Simulation summary

lone Co adatom on the Bi-alloyed Mo(110) surface, with Bi in 25% of top-layer sites by r²SCAN+rVV10 (remark: a lower site may have been missed; the adatom is metastable, as it's lower once it enters or rearranges the surface; functionals disagree on its spin; the added element's arrangement is assumed) -> energy change on swapping places with a surface atom -1.858 eV
single Os adatom on the Cu(100) surface by r²SCAN+rVV10 -> energy change on swapping places with a surface atom -1.152 eV